## AlLuH6 [R-3m], 6 GPa
optPBE-vdW results
mean electron mass: 0.29 m_e

## C2H4As4 [Cc]
r2SCAN+D3(BJ) results
mean electron mass: 0.67 m_e

## ZrCdN2 [I4_1/amd]
DFT (PBEsol) results
mean electron mass: 0.22 m_e

## MnCs2F6 [P-3m1], (0001)-plane biaxial strain: -1%
DFT (r2SCAN) results
mean electron mass: 4.98 m_e